Computed values

[r2SCAN + transition-state theory with a kT/h prefactor] a regular Si-O bond near the interface of SiO2 on the polar faces of 4H-SiC (model 4), 1.4 Å into the amorphous SiO2 from interface 1, the Si face, (0001), of 4H-SiC against SiO2, total charge 0, reaction: Si-O + H2 → Si-H + H-O (remark: one path at one site in one model; not checked against measurements): log10 kf (kf in s⁻¹, ZPE-corrected) at 125 °C = -17.6, log10 kf (kf in s⁻¹, ZPE-corrected) at 400 °C = -4.9, log10 of the ZPE-corrected reverse rate constant in s⁻¹ at 125 °C = 3.2, log10 of the ZPE-corrected reverse rate constant in s⁻¹ at 400 °C = 7.4
[HSE06+D3(BJ) + transition-state theory with a kT/h prefactor] O dangling bond (backed by two Hf) near the interface of amorphous HfO2 on monolayer MoS2, 1.2 Å into the amorphous HfO2 from interface 1, total charge 0, reaction: O-H → bare O + H on a nearby anion (remark: one path at one site in one model; not checked against measurements): log10 kf (kf in s⁻¹, ZPE-corrected) at 125 °C = 2.5, log10 kf (kf in s⁻¹, ZPE-corrected) at 400 °C = 7.0
[r2SCAN+rVV10 + transition-state theory with a kT/h prefactor] dangling bond on a Si atom bound to one other Si and two O atoms in the vicinity of the SiO2 interface on (110) Si0.75Ge0.25 pseudomorphic to Si, 1.4 Å into the amorphous SiO2 from interface 1, total charge 0, reaction: Si-H + NH3 → Si-NH2 + H2 (remark: one path at one site in one model; an end point may not be fully relaxed; more than one step, with one saddle converged; not checked against measurements): log10 kf (kf in s⁻¹, ZPE-corrected) at 125 °C = 3.6, log10 kf (kf in s⁻¹, ZPE-corrected) at 400 °C = 7.7, log10 of the ZPE-corrected reverse rate constant in s⁻¹ at 125 °C = 1.3, log10 of the ZPE-corrected reverse rate constant in s⁻¹ at 400 °C = 6.3
[RPBE + transition-state theory with a kT/h prefactor] Si3≡C• dangling bond near the Al2O3/4H-SiC(0001) interface, 0.9 Å into the 4H-SiC from interface 2, the C face, (000-1), of 4H-SiC against Al2O3, total charge 0, reaction: C-H → bare C + H on a nearby anion (remark: one path at one site in one model; a higher saddle may be missing; the same calculation in HSE06 missed its lab check): log10 kf (kf in s⁻¹, ZPE-corrected) at 125 °C = -33.4, log10 kf (kf in s⁻¹, ZPE-corrected) at 400 °C = -14.3, log10 of the ZPE-corrected reverse rate constant in s⁻¹ at 125 °C = 2.2, log10 of the ZPE-corrected reverse rate constant in s⁻¹ at 400 °C = 6.8